Calculated properties

- trigonal AlWZrC (P3m1, No. 156), P3m1 order with 33% unlike pairs: rSCAN (remark: doubtful: it includes the strain energy of another functional's geometry) formation enthalpy -0.44 eV/atom
- CrMoB8 (C2/m): MS2 (remark: doubtful: it includes the strain energy of another functional's geometry) formation enthalpy -0.14 eV/atom
- BiAs (F-43m): PBEsol formation enthalpy 0.29 eV/atom
- trigonal Ga5In3Se6S2 (P3m1, No. 156): r2SCAN+D3(BJ) formation enthalpy -0.68 eV/atom
- MgGe3O4 (P4mm): rev-vdW-DF2 formation enthalpy -1.51 eV/atom
- trigonal Cd2HgSTe2 (P3m1, No. 156): PET-OMat-S (machine-learned potential) formation enthalpy -0.38 eV/atom
- trigonal GaAgOS (P3m1, No. 156): PBEsol formation enthalpy -0.55 eV/atom
- hexagonal mercury(II) sulfide (P63mc, No. 186), started as P63mc (form 2): PET-OMat-S (machine-learned potential) formation enthalpy -0.12 eV/atom; vs lab value: HgS (cinnabar, P3121): formation enthalpy = -13.9 kcal/mol (red form)
- cubic Mn4GeS8 (F-43m, No. 216): PET-OMat-S (machine-learned potential) formation enthalpy -0.55 eV/atom
- trigonal Sn2GeC (P3m1, No. 156): MS2 (remark: doubtful: it includes the strain energy of another functional's geometry) formation enthalpy 0.67 eV/atom
- corundum-type Mg4Ta2O9 (P-3c1): r2SCAN (remark: doubtful: it includes the strain energy of another functional's geometry) formation enthalpy -3.14 eV/atom
- Li2InAlSe4 (I-4): PBEsol formation enthalpy -0.95 eV/atom
- tetragonal Cs2Mg2SbBi (P4mm, No. 99): PBEsol+D3 formation enthalpy -0.59 eV/atom
- SrCaTi2O6 (P4/mmm): SevenNet-l3i5 (machine-learned potential) formation enthalpy -3.11 eV/atom
- orthorhombic FeTeSe (Pmn21, No. 31): r2SCAN formation enthalpy -0.16 eV/atom
- ReMoS4, freestanding sheet: LDA (remark: doubtful: it includes the strain energy of another functional's geometry) formation enthalpy -0.74 eV/atom
- rhombohedral TiMoSi2 (R-3m, No. 166): PBE formation enthalpy -0.13 eV/atom
- monoclinic IrHf2ZrSi4 (Pm, No. 6): PBEsol formation enthalpy -0.71 eV/atom
- orthorhombic NbTaNa2O6 (Pmm2, No. 25): r2SCAN formation enthalpy -2.84 eV/atom
- rhombohedral VMoC2 (R-3m, No. 166): PBE (remark: doubtful: it includes the strain energy of another functional's geometry) formation enthalpy -0.20 eV/atom
- hexagonal Mo3WSe8 (P-6m2, No. 187): rVV10 formation enthalpy -0.56 eV/atom
- tetragonal Al3NiRhRu (P4mm, No. 99): PBE formation enthalpy -0.82 eV/atom
- orthorhombic Co7PtSi4 (Pmm2, No. 25): SevenNet-0 (machine-learned potential) formation enthalpy -0.43 eV/atom
- trigonal Hf3S4Se2 (P3m1, No. 156): PBE+D3(BJ) formation enthalpy -1.57 eV/atom